At the rev-vdW-DF2 level, the band of the Zr-O stretch of OH bonded to Zr (the lower in wavenumber of 2 such; 2 modes per cell) at the reacting site before the step Zr-O-H* + Hf(NMe2)4 → Zr-O-Hf(NMe2)3* + HNMe2 (earlier: ZrCl4 binds at O-H and loses Cl as HCl, then H2O replaces the grafted group's Cl with OH, releasing HCl (three times)) on α-cristobalite SiO2(101) surface with 4.9 single silanol groups per nm² (simulation cell of 1.6 nm²) (remark: not checked against measurements; less sure, as it couples to atoms that were held) shows an infrared intensity per cell for polarization perpendicular to the surface of 0.6 km/mol. At the r²SCAN on r²SCAN+rVV10 geometries level, a surface Si atom (bonded to F and 2 N, and to O of the adsorbate; 1.1 Å below the adsorbate-free surface's top heavy atom) beside adsorbed atomic O on β-Si3N4(0001) surface with 6.0 F and 6.0 NH per nm² (adsorption density 0.67 nm⁻²) (remark: a bond of the surface opens) shows a ground-state Bader charge of Si of 3.15 e and a net Bader charge of the core-ionized silicon atom, core-hole charge included of 3.24 e. At the r2SCAN level, an O atom (neighbours In at 2.10 Å (which has 4 O), Zn at 2.10 Å (4 O), In at 2.14 Å (5 O), In at 2.59 Å (5 O); 2.38 Å from the defect) at an O vacancy with one H 2.4 Å away (charge 0; as H on metal; the missing O was bonded to 2 In and 1 Zn; the metals nearest to the vacant site are In at 1.8 Å, Zn at 1.8 Å, In at 2.4 Å, In at 3.1 Å and Zn at 3.7 Å) in amorphous In-Zn-O with In:Zn = 1:2 (remark: a learned potential made the glass; this form is never the stable one in HSE06) shows a s-projected atomic spin population (PAW sphere) of 0.005 electrons and a spin-up minus spin-down p occupancy of the atom's PAW sphere of 0.044 electrons. According to r²SCAN + one-dimensional multiphonon theory with HSE06 coupling, a lead-on-gallium substitution in monoclinic gallium oxide (at the Ga site with 6 O neighbors (average distance 2.00 Å), spin moment 1 μB in the 0 charge state and 0 μB in the -1 charge state) (remark: one charge is never the lowest (negative U); such values missed their lab check badly, and real capture can be far faster) has a σ_n (direct multiphonon, 300 K, q = 0) of 4.9e-14 cm². At the LDA level, polar orthorhombic (Pca21) Hf0.5Zr0.5O2 with N on 3.12% of the anion sites and F on 3.12% of the anion sites (stress-free, one quasi-random Hf16Zr16O60N2F2 cell, uniform polarization reversal through the tetragonal structure) (remark: the same calculation in r2SCAN+rVV10 missed its lab check; real films switch at far lower fields) shows an intrinsic switching field from the maximum slope of the energy path, forward of 14.0 MV/cm and an intrinsic coercive field from the maximum slope of the switching path, backward of 14.5 MV/cm. At the HSE06 level, a tantalum-on-silicon substitution in Si2CN4 (silicon carbodiimide nitride) [Aea2] shows a distance between Ta and its nearest neighbor N in the -2 charge state of 1.85 Å and a distance of the Ta atom from the lattice site, charge -2 of 0.42 Å. According to r²SCAN on HSE06 geometries, a selenium-on-silicon substitution in zinc-blende Si0.5Ge0.5 (an ordered alloy, charge +1, spin 1/2, about Td symmetry, nucleus: Si with 4 Ge at 2.40 Å, 5.92 Å from the atom with the most spin, mean of 12 alike) has a local spin population from Voronoi analysis of 0.009 electrons. According to ωB97M-V/C-PCM//B3LYP-D4, silicon nitride Si-N scission by OH⁻ with N(CH3)4⁺ (aqueous, cluster model Si(NH2)2(OH)-NH2) (3 more waters included explicitly, 1 mol dm⁻³ etchant with its components already associated, proceeds associatively) (remark: this method missed its lab check) has a relative Gibbs energy of the pre-reactive complex (25 °C, separated reactants as zero) of -2.8 kJ mol⁻¹, a ΔG‡(TS1) vs. separated reactants (Si–O formation + H transfer, 25 °C) of 60.3 kJ mol⁻¹, a relative Gibbs energy of intermediate 1 (adduct, 25 °C, separated reactants = 0) of 23.5 kJ mol⁻¹, a relative Gibbs energy of TS2 (hydrogen transfer, 25 °C, separated reactants as zero) of 43.9 kJ mol⁻¹, a ΔG(IM2) relative to isolated reactants (adduct, T = 25 °C) of 4.4 kJ mol⁻¹ and a Gibbs energy ΔG at 25 °C of transition state 3 (silicon–nitrogen bond cleavage accompanied by hydrogen transfer) referenced to infinitely separated reactants of 9.1 kJ mol⁻¹. At the r²SCAN+rVV10 level, the reaction O2 → O* + O* (dissociative adsorption) on uncovered Co(0001) surface (surface supercell of 0.84 nm²) (remark: this method missed its lab check on barriers; no saddle was found; the barrier from the intact adsorbed state is unknown) shows an E_a (relative to the path's starting point) of 0.00 eV. At the rev-vdW-DF2 level, Ti_Se in free-standing monolayer InSe shows a preferred charge state when the Fermi level lies at the middle of the band gap of 0.00 e. At the ωB97M-V/SMD//B3LYP-D4 level, the intermediate in the aqueous cleavage of the Si-C bond of SiF3-CH2SiH3 (a cluster model of SiC or SiCO) by OH⁻ with N(CH3)4⁺ (3 further explicit waters, etchant at 1 mol/L, its parts already together, associative path; at this point: adduct) shows a Wiberg bond order between the central Si and the leaving C of 0.74, an IAO-derived charge of the silicon center of 1.90 e, an IAO charge q(C) of the leaving atom of -1.12 e and a Wiberg index of the Si–O bond just formed of 0.70. According to HSE06 on r²SCAN geometries, a Ga atom (bonded to 4 O at 1.82 to 1.86 Å) (the lower in coupling of 2 such) in a-InGaZnO (In:Ga:Zn = 2:1:2) (quenched, defect-free, sample ID 5) (remark: such values missed their lab check; a learned potential made the glass) has a NQCC C_Q for Ga-71 of -6.0 MHz. At the HSE06 level, zinc on the gallium site complexed with a lithium-on-zinc substitution in InGaZnO4 (IGZO) [P2/m] (Ga and Zn ordered in rows, charge +1, spin 3/2, about C1 symmetry, nucleus: O with 1 Ga at 1.93 Å and 2 Zn at 2.06 to 2.08 Å, 5.87 Å from the atom with the most spin) shows a ¹⁷O Fermi contact term of -17.3 MHz, an anisotropic part b of the ¹⁷O hyperfine interaction (A∥ = a_iso + 2b) of -38.4 MHz, a ¹⁷O quadrupolar coupling constant C_Q of -11.6 MHz, an asymmetry parameter of the electric-field-gradient (EFG) tensor of 0.22, a local spin population from Voronoi analysis of 0.745 electrons and a s-projected spin magnetization within the atom's PAW sphere of 0.012 electrons. According to DD-r²SCAN, a nickel interstitial defect in cubic gallium arsenide (lowest formation energy configuration for each q) has an algebraically smallest eigenvalue of P_ij, the elastic dipole tensor, in the +1 charge state with E_F at the valence-band edge (positive if the crystal expands) of 1.5 eV, a middle eigenvalue of the elastic dipole tensor, charge state +1, E_F at the valence band maximum (positive for lattice expansion) of 4.2 eV and a maximum eigenvalue of the elastic dipole tensor P_ij for q = +1 and E_F = E_VBM (positive = expansive) of 4.2 eV. At the HSE06 level, carbon on the silicon site complexed with carbon on the silicon site in 3C-silicon carbide (lowest formation energy configuration for each q) (remark: not checked against measurements) shows an algebraically smallest eigenvalue of P_ij, the elastic dipole tensor, in the +1 charge state with E_F at the valence-band edge (positive if the crystal expands) of -29.4 eV, a middle eigenvalue of the elastic dipole tensor, charge state +1, E_F at the valence band maximum (positive for lattice expansion) of -28.7 eV and a maximum eigenvalue of the elastic dipole tensor P_ij for q = +1 and E_F = E_VBM (positive = expansive) of -10.9 eV. At the RPBE//rev-vdW-DF2 level, the reaction Co(acac)2* → Co(CH3C(O)CHC(CH2)O)(acac)* + H* on Al/Co-terminated CoAl(110) (acac: acetylacetonate) (remark: the program warned about an electronic state; the reactant is unbound in this method, so this means little) shows an E_a from the adsorbed reactant of 0.63 eV. At the PBEsol ΔSCF on r²SCAN+rVV10 geometries level, an N atom (bonded to 2 C and Si, and to In of the surface) of intact adsorbed SiMe3(NMe2) on bare InP(110) surface (adsorption density 0.68 nm⁻²) (remark: its lab check passed, but had no case like this) shows a N 1s core-level binding energy (CLBE, from the surface's pre-adsorption vacuum level, aligned to one measured peak) of 404.27 eV. At the r2SCAN level, vacancy-assisted gallium migration in Ni3Si (trinickel silicide) [Pm-3m] (at a Ni lattice site with a paired Ni vacancy, rich limits bounded by the pure elements or by spontaneously forming vacancies, no competing compounds included) (remark: this method missed its lab check; an upper bound; diffusion in real samples may be far faster) shows an activation energy of diffusion with equilibrium vacancies, Ni-rich of 2.46 eV and an activation energy of diffusion with equilibrium vacancies, Si-rich of 1.88 eV. According to LDA, a bilayer of GaSe-type Ga2SeTe (Se-Ga-Ga-Te from the bottom) sliding from AbbA BccB to AbbA CaaC stacking (stacking notation starts at the bottom, capitals mark anions) (remark: not checked against measurements; the LDA lacks long-range dispersion) has an interlayer binding energy (in AbbA BccB stacking) of 10.01 meV/Å². At the r2SCAN level, oxygen-vacancy–nitrogen complex near the interface of an amorphous SiO2 film on amorphous InGaZnO4 (6.3 Å deep in a-InGaZnO4, measured from interface 2) (remark: one site in one model; not checked against measurements) shows a binding energy of N relative to a free N atom (positive if bound), charge state 0 before and after binding of 3.90 eV. According to harmonic transition-state theory on optB88-vdW//rev-vdW-DF2, the step SiH4* + Cl* → SiH3* + HCl* on Si-terminated CoSi2(111) at a pre-existing Cl coverage of 9.9 per nm² (A = 1.12 nm²) (remark: the same calculation in rev-vdW-DF2 missed its lab check on clean surfaces' barriers; the surface itself rearranges; the layer rearranges into a lower form than its reference; an adsorbed state may be short-lived; the layer has a lower arrangement that the search missed; the barrier may be too high, as the path starts above the reactants' lowest state; the layer rearranges into a higher form than its reference, and a lower one may exist; may include a further rebuilding of the surface) has a 300 °C reverse rate constant per site at unit coverages, log10(k/s⁻¹) of -3.6. According to r2SCAN, an In atom (bonded to 5 O at 2.06 to 2.18 Å) in amorphous In-Zn-O with In:Zn = 5:1 (quenched, defect-free, sample ID 6) (remark: such values missed their lab check, which had only other elements; a learned potential made the glass) has a ¹¹⁵In C_Q of 119 MHz and an EFG tensor asymmetry of 0.58. At the LAK on r²SCAN geometries level, an O atom (bonded to 1 In and 2 Ga; 2.96 Å from the defect) at interstitial H (charge -1; as a hydroxyl; nearest metals Ga at 2.4 Å, In at 2.7 Å, In at 2.8 Å, Ga at 3.0 Å and Ga at 3.1 Å) in amorphous In-Ga-O with In:Ga = 1:1 (remark: such values missed their lab check; a learned potential made the glass; it may ionize in a larger cell; metals trap two of the electrons, and in HSE06 such forms are almost never as stable as charge +1) shows a ¹⁷O quadrupolar coupling constant C_Q of 3.95 MHz. According to harmonic transition-state theory on optB88-vdW//rev-vdW-DF2, the reaction Mo((CH3)3CN)2(N(CH3)2)2* → Mo(CH3C(CH2)(CH3)N)((CH3)3CN)(N(CH3)2)2* + H* on Mo(110) precovered with 2.3 (CH3)3CN per nm² (1.75 nm² cell) (remark: the same calculation in rev-vdW-DF2 missed its lab check on clean surfaces' barriers; may be too fast, as any rise to the separated fragments isn't counted) has a log10 of the forward rate coefficient in s⁻¹ at 200 °C of 5.9, a log10 of the forward rate coefficient in s⁻¹ at 300 °C of 7.2 and a log10 of the forward rate coefficient in s⁻¹ at 400 °C of 8.1. According to ωB97X-D3(BJ), Mo(C6H6)(CO)2 + H2O → MoH(C6H6)(OH)(CO)2 (gas phase, oxidative addition) (remark: the path may end in a higher isomer of the product) has a separation in the product of the oxygen and hydrogen atoms whose bond was cleaved of 3.54 Å, a MBO of the broken O–H bond in the product of 0.00, a Mo-O distance in the product (new bond) of 2.07 Å, a MBO of the newly formed Mo–O bond in the product of 0.96, a Mo-H distance in the product (new bond) of 1.71 Å and a MBO of the newly formed Mo–H bond in the product of 0.81. According to r²SCAN on HSE06 geometries, Si on B's site next to a vacancy of B in h-BN [P63/mmc] (at the measured lattice, charge -3, spin 1/2, about C1 symmetry, nucleus: Si with 3 N at 1.69 to 1.80 Å, part of the defect and with the most spin) has a local spin population from Voronoi analysis of 0.551 electrons. According to r2SCAN, an yttrium-on-hafnium substitution complexed with a fluorine-on-oxygen substitution in ordered Hf0.5Zr0.5O2 [Pc] (polar orthorhombic phase, Hf and Zr in alternate (001) planes, charge -2, on the O site with 2 Zr at 2.04 to 2.16 Å and 1 Hf at 2.13 Å, atom: Zr with 6 O at 2.09 to 2.53 Å and 1 F at 2.18 Å, 2.2 Å from the defect) has a ground-state Bader charge of Zr of 2.20 e and a defect-induced change in the Bader charge on zirconium of -0.47 e. According to r2SCAN, Pd at the coincidence interface of Rh(111) with Ti-terminated TiN(111) (one solute atom per 1.00 nm², matched at 16:13 surface cells, rotated by 13.9°, TiN strained by -0.4% and -0.4%) (remark: not checked against measurements; an idealized interface, with no sites tried inside the TiN; the conductor would break within itself first) has an E_seg^FS, solute from a bulk substitutional site in Rh to the TiN fracture surface (negative = binding) of -0.96 eV. At the HSE06 ΔSCF on r²SCAN geometries level, a Zn atom (with a share of the trapped electrons; neighbours O at 2.02, 2.03 and 2.05 Å; nearest metal Zn at 2.43 Å; 2.4 Å from the defect) at an O vacancy (charge 0; the missing O was bonded to 1 Ga and 3 Zn; nearest metals Zn at 1.5 Å, Ga at 2.2 Å, Zn at 2.4 Å, Zn at 2.6 Å and Ga at 3.1 Å) in a-InGaZnO (In:Ga:Zn = 1:3:6) (remark: not checked against measurements; a learned potential made the glass; it may ionize in a larger cell) shows a Zn 2p chemical shift in binding energy, referenced to the average of all Zn sites in the defect-free film of -0.47 eV. At the PBEsol on HSE06 geometries level, an oxygen interstitial complexed with a chlorine-on-oxygen substitution in monoclinic zirconia [P2_1/c] (charge -2, spin 1/2, on the O site with 3 Zr at a mean 2.09 Å, about C1 symmetry, nucleus: Zr with 7 O at 2.05 to 2.21 Å, 3.38 Å from the atom with the most spin) (remark: hardly checked against measurements for such a metal; the orbital term is left out, and may be large; the isotropic part lacks core polarization) shows a ⁹¹Zr anisotropic hyperfine coupling constant b (A∥ = a + 2b) of 0.87 MHz. According to PBEsol, N at the Σ11 (113)[1-10] symmetric tilt grain boundary in fcc Au (one solute atom per 0.71 nm²) (remark: only its sign in r2SCAN was checked against measurements) has a Rice-Wang change in cleavage work per impurity atom (negative when embrittling), impurity at its minimum-energy site on either cleaved surface of -0.78 eV. At the HSE06 level, O on C's site next to a vacancy of C in C [Fd-3m] (charge +1, spin 1/2, about Cs symmetry, nucleus: C with 4 C at 1.53 to 1.55 Å, 2.42 Å from the atom with the most spin, mean of 2 alike, the lower in isotropic coupling's size of 2 such) (remark: may be spin-contaminated) shows an A(¹³C) principal value (smallest in magnitude) of 24.7 MHz, a ¹³C hyperfine tensor eigenvalue with the second-largest absolute value of 25.1 MHz, a ¹³C hyperfine tensor eigenvalue with the largest absolute value of 38.7 MHz and a core-polarization correction to the ¹³C Fermi-contact hyperfine coupling of -4.42 MHz.